Calculated properties

formula  symmetry  system  experiment  functional  computed band gap Eg [eV]
MgHN  Ama2  (110) surface, 7.0 Å film  -  mBEEF  2.58
Ti6FeCo3Zn2  #107  -  -  PBEsol  0.00
Ta2Mo5  R-3m  (0001) surface, 6.4 Å film  -  HSE06  0.00
HfTiV2Se8  C2/m  -  -  PBEsol+DMFT  0.00
MgLaInSiO6  #82  -  -  LAK  2.31
Sc3CoCu2  #65  (010) surface plane, t_film = 13.4 Å  -  HSE12s  0.00
YAu6Al  #12  (010) surface plane, t_film = 8.6 Å  -  HSE06  0.00
YMoN3  #26  (010) surface plane, t_film = 11.8 Å  -  HSE06  2.06
Sc6IrSb2  #189  (10-10) surface plane, t_film = 6.6 Å  -  HSE06  0.00
CaCu2GaGe  #44  (010) surface plane, t_film = 12.2 Å  -  HSE03  0.00
orthorhombic CaTiO3  Pnma  -  band gap 3.5 eV (powder)  DD-RSH-CAM  4.88
RaCd2As2  #164  (11-20) surface plane, t_film = 9.1 Å  -  r2SCAN+rVV10  0.64
Co5Pd3  #156  (11-20) surface plane, t_film = 3.9 Å  -  HISS  0.00
CaYS2  -  (110) thin film, ≈11-Å-thick layer, film plane {100} in the underlying cubic frame  -  HSE06  0.00
CdS  R3m  (11-20) surface, 6.2 Å film  bulk CdS (P63mc): band gap 2.42 eV (bulk)  PBEsol  1.98
YRhZn  #189  (10-10) surface plane, t_film = 18.3 Å  -  r²SCAN  0.00
Mg3CuAl3Ge2  P-62m  (10-10) surface, 11.6 Å film  -  HSE06  0.00
Hf2Ni  #140  -  band gap 0 eV (C16, a metal, no gap)  HSE06  0.00
Pd5Sn  -  (110) thin film, t_film ≈ 9 Å, surface ∥ parent {111}_cubic, outermost Pd → Pt  -  HSE06  0.00
AgAuCu4Ga2Te8  #44  -  -  HSE06  0.00
TlHBr2  I4/mcm  -  -  GLLB-SC  4.65
Ca2PtAu  #38  (010) surface plane, t_film = 5.8 Å  -  LDA  0.00
LaIrGe  P213  -  LaIrGe (tI12 (LaPtSi), I41md): band gap 0 eV (a metal, no gap)  r2SCAN+D3(BJ)-ATM  0.00
Au5Cu4Ge  #123  (101) surface plane, t_film = 9.2 Å  -  vdW-DF  0.00